First-principles data

With ωB97M-V//ωB97X-D3(BJ), we obtain for Br⁺ fragment ion production via e⁻ + RuBr(CO)3 → Ru(CO)3 + Br⁺ + 2e⁻ in the gas phase (remark: not checked against measurements) a thermodynamic energy threshold E_thr at 0 K of 14.82 eV.

Calculations on the gas-phase dissociative electron attachment e⁻ + AlMe2(hfac) → AlMe2⁻ + hfac (hfac: hexafluoroacetylacetonato) with ωB97M-V//ωB97X-D3(BJ) (remark: not checked against measurements) yield a thermodynamic energy threshold E_thr at 0 K of 5.14 eV.

With PBE0-D3(BJ)//ωB97X-D3(BJ), we obtain for the gas-phase dissociative ionization e⁻ + ZnEt2(NH3) → ZnEt(NH3)⁺ + C2H5 + 2 e⁻ (remark: not checked against measurements) a thermodynamic energy threshold E_thr at 0 K of 7.68 eV.

With CCSD(T)//ωB97X-D3(BJ), we obtain for the H-loss channel giving SiH2N⁻ in DEA to gaseous SiH2=NH (parent molecule: silanimine) (remark: not checked against measurements) a thermodynamic energy threshold E_thr at 0 K of 2.79 eV.

Calculations on the dissociative attachment process e + FeI(CO)4 → I⁻ + Fe(CO)4 in the gas phase with B2GP-PLYP-D3(BJ)//ωB97X-D3(BJ) (remark: not checked against measurements; a ground state's spin is unsure; spin-contaminated) yield a thermodynamic energy threshold E_thr at 0 K of -0.55 eV.

Calculations on the gas-phase dissociative ionization e⁻ + TiMeF → TiMe + F⁺ + 2 e⁻ with PBE0-D3(BJ)//ωB97X-D3(BJ) (remark: not checked against measurements) yield a thermodynamic energy threshold E_thr at 0 K of 23.66 eV.

With CCSD(T)//ωB97X-D3(BJ), we obtain for gas-phase dissociative attachment (e + GeCl2(NH2) → NH2⁻ + GeCl2) (remark: not checked against measurements) a thermodynamic energy threshold E_thr at 0 K of 0.90 eV.

With ωB97M-V//ωB97X-D3(BJ), we obtain for the gas-phase dissociative electron attachment e⁻ + B(O)Me → BO⁻ + CH3 (remark: not checked against measurements) a thermodynamic energy threshold E_thr at 0 K of 2.36 eV.

With r²SCAN-D4//ωB97X-D3(BJ), we obtain for the gas-phase ion-pair formation e⁻ + Si(NEtMe)(OMe)2 → Si(OMe)2⁺ + NEtMe⁻ + e⁻ (remark: not checked against measurements) a thermodynamic energy threshold E_thr at 0 K of 9.74 eV.

Calculations on VI(g) + e⁻ → V⁻(g) + I(g) with r²SCAN-D4//ωB97X-D3(BJ) (remark: not checked against measurements; includes a large, rough spin-orbit shift) yield a thermodynamic energy threshold E_thr at 0 K of 2.70 eV.

With B2GP-PLYP-D3(BJ)//ωB97X-D3(BJ), we obtain for O⁺ fragment ion production via e⁻ + SeO2(OH) → SeO(OH) + O⁺ + 2e⁻ in the gas phase (remark: not checked against measurements) a thermodynamic energy threshold E_thr at 0 K of 16.08 eV.

Calculations on the gas-phase dissociative ionization e⁻ + Se(NH2)(OiPr) → Se(OiPr)⁺ + NH2 + 2 e⁻ with CCSD(T)//ωB97X-D3(BJ) (remark: not checked against measurements) yield a thermodynamic energy threshold E_thr at 0 K of 10.99 eV.

Calculations on the EI fragmentation CF3CF2CH3 + e⁻ → [CF3]⁺ + CH3CF2 + 2e⁻ (gas phase) (parent molecule: 1,1,1,2,2-pentafluoropropane) with PBE0-D3(BJ)//ωB97X-D3(BJ) yield a thermodynamic energy threshold E_thr at 0 K of 12.92 eV.

Calculations on the gas-phase ion-pair formation e⁻ + Hf(NMe2)2(OiPr) → Hf(NMe2)2⁺ + OiPr⁻ + e⁻ with r²SCAN-D4//ωB97X-D3(BJ) (remark: not checked against measurements) yield a thermodynamic energy threshold E_thr at 0 K of 9.01 eV.

Calculations on the gas-phase dissociative ionization e⁻ + InMe3(CO) → InMe2(CO)⁺ + CH3 + 2 e⁻ with ωB97M-V//ωB97X-D3(BJ) (remark: not checked against measurements) yield a thermodynamic energy threshold E_thr at 0 K of 8.36 eV.

With r²SCAN-D4//ωB97X-D3(BJ), we obtain for the gas-phase dissociative ionization e⁻ + FeF2(CO)3 → FeF2(CO)2 + CO⁺ + 2 e⁻ (remark: not checked against measurements) a thermodynamic energy threshold E_thr at 0 K of 14.05 eV.